formula	space group	functional	remark	atomic volume [Å³/atom]
tetragonal Mn2FePtPd2	P4mm	r2SCAN+rVV10	not the ground state	14